Calculated properties

Q: What does r2SCAN meta-GGA give for AgMoO2(AsO4) [Pnma] (gap: G0W0, wavelength: 589, thickness: 500)?
A: The calculated Kane energy parameter of the lowest vertical band-to-band transition is 0.02 eV.

Q: What does r2SCAN meta-GGA give for cubic gallium phosphide (gap: HSE06, wavelength: 589, thickness: 500)?
A: The calculated Kane energy parameter of the lowest vertical band-to-band transition is 16.88 eV.

Task: estimate the r2SCAN meta-GGA result for CdZnGe$_2$As$_4$ [I-4].
Answer: calculated Kane energy parameter of the lowest vertical band-to-band transition 4.63 eV and calculated energy of the absorption threshold above the fundamental gap 0.24 eV

Q: What does r2SCAN+rVV10 give for K$_3$Cu$_3$As$_2$ [R-3m]?
A: The calculated Kane energy parameter of the lowest vertical band-to-band transition is 2.50 eV.

Task: estimate the r2SCAN+rVV10 result for CsLuCdTe$_2$Se [Cmcm].
Answer: calculated Kane energy parameter of the lowest vertical band-to-band transition 0.08 eV and calculated energy of the absorption threshold above the fundamental gap 0.11 eV

Task: estimate the r2SCAN+rVV10 result for Na$_2$PtSe$_2$ [Cmc2$_1$].
Answer: calculated Kane energy parameter of the lowest vertical band-to-band transition 0.09 eV and calculated energy of the absorption threshold above the fundamental gap 0.60 eV

Q: What does r2SCAN+rVV10 give for Cs$_2$P$_3$ [Fmmm]?
A: The calculated Kane energy parameter of the lowest vertical band-to-band transition is 0.03 eV and the calculated energy of the absorption threshold above the fundamental gap is 0.40 eV.

Task: estimate the r2SCAN+rVV10 result for Ba$_3$TaAs$_3$O [Pnma].
Answer: calculated Kane energy parameter of the lowest vertical band-to-band transition 0.08 eV

Task: estimate the r2SCAN+rVV10 result for Tc$_4$O$_{11}$F$_6$ [P-1].
Answer: calculated Kane energy parameter of the lowest vertical band-to-band transition 0.01 eV

Q: What does r2SCAN meta-GGA give for antifluorite lithium sulfide (gap: HSE06, wavelength: 589, thickness: 500)?
A: The calculated Kane energy parameter of the lowest vertical band-to-band transition is 9.73 eV.

Q: What does r2SCAN+rVV10 give for Mg$_2$P$_2$Se$_6$ [R-3]?
A: The calculated Kane energy parameter of the lowest vertical band-to-band transition is 0.00 eV.

Q: What does r2SCAN+rVV10 give for cesium tin bromide (CsSnBr$_3$) [Cmcm]?
A: The calculated Kane energy parameter of the lowest vertical band-to-band transition is 4.03 eV.

Task: estimate the r2SCAN meta-GGA result for AlTh$_2$TaO$_8$ [P2].
Answer: calculated Kane energy parameter of the lowest vertical band-to-band transition 0.10 eV

Q: What does r2SCAN+rVV10 give for Nb$_2$SeSI$_2$ [Imm2]?
A: The calculated Kane energy parameter of the lowest vertical band-to-band transition is 0.06 eV and the calculated energy of the absorption threshold above the fundamental gap is 0.13 eV.

Task: estimate the r2SCAN+rVV10 result for K$_2$Te$_2$Se [Immm].
Answer: calculated Kane energy parameter of the lowest vertical band-to-band transition 0.00 eV

Q: What does r2SCAN+rVV10 give for Si$_2$P$_4$O$_3$F$_2$ [P2$_1$]?
A: The calculated Kane energy parameter of the lowest vertical band-to-band transition is 1.36 eV.

Task: estimate the r2SCAN+rVV10 result for HgTeO4 [P2/c].
Answer: calculated Kane energy parameter of the lowest vertical band-to-band transition 0.15 eV

Task: estimate the r2SCAN meta-GGA result for K$_3$Ag$_3$As$_2$ [R-3m].
Answer: calculated Kane energy parameter of the lowest vertical band-to-band transition 3.75 eV

Q: What does r2SCAN+rVV10 give for BaNiO₂ [No. 63]?
A: The calculated Kane energy parameter of the lowest vertical band-to-band transition is 0.00 eV.

Q: What does r2SCAN meta-GGA give for cristobalite-type boron phosphate [I-4] (gap: HSE06, wavelength: 589, thickness: 500)?
A: The calculated Kane energy parameter of the lowest vertical band-to-band transition is 0.15 eV.

Q: What does r2SCAN meta-GGA give for Hg$_4$Sb$_4$O$_5$Br$_6$ [P2$_1$/c]?
A: The calculated Kane energy parameter of the lowest vertical band-to-band transition is 1.15 eV.

Task: estimate the r2SCAN meta-GGA result for CaSb$_2$Br$_2$ [R-3m].
Answer: calculated Kane energy parameter of the lowest vertical band-to-band transition 0.62 eV and calculated energy of the absorption threshold above the fundamental gap 0.11 eV

Q: What does r2SCAN+rVV10 give for KMgSb [P4/nmm]?
A: The calculated Kane energy parameter of the lowest vertical band-to-band transition is 0.00 eV.

Task: estimate the r2SCAN+rVV10 result for Ba$_2$CdI$_3$Br$_3$ [P31m] (gap: HSE06, wavelength: 589, thickness: 500).
Answer: calculated Kane energy parameter of the lowest vertical band-to-band transition 0.76 eV

Q: What does r2SCAN+rVV10 give for In$_2$TaBrF$_6$ [P-3]?
A: The calculated Kane energy parameter of the lowest vertical band-to-band transition is 1.17 eV.

Q: What does r2SCAN+rVV10 give for (NH$_4$)$_3$Si$_4$H$_8$Cl$_3$ [P2] (gap: HSE06, wavelength: 589, thickness: 500)?
A: The calculated Kane energy parameter of the lowest vertical band-to-band transition is 0.00 eV.

Task: estimate the r2SCAN meta-GGA result for Rb2CdTiSe4 [Fddd].
Answer: calculated Kane energy parameter of the lowest vertical band-to-band transition 0.00 eV

Task: estimate the r2SCAN+rVV10 result for Ga2TeSe2 [Cc].
Answer: calculated Kane energy parameter of the lowest vertical band-to-band transition 2.42 eV and calculated energy of the absorption threshold above the fundamental gap 0.18 eV

Task: estimate the DFT (PBE) result for KICl2 [R-3m] (gap: HSE06, wavelength: 589, thickness: 500).
Answer: calculated Kane energy parameter of the lowest vertical band-to-band transition 0.00 eV

Q: What does r2SCAN+rVV10 give for KCuHfSe$_3$ [Cmcm]?
A: The calculated Kane energy parameter of the lowest vertical band-to-band transition is 0.19 eV.

Q: What does r2SCAN+rVV10 give for tin monosulfide (SnS) [Cmc2$_1$]?
A: The calculated Kane energy parameter of the lowest vertical band-to-band transition is 1.99 eV.

Task: estimate the r2SCAN meta-GGA result for SnTaNF$_4$ [P4].
Answer: calculated Kane energy parameter of the lowest vertical band-to-band transition 0.06 eV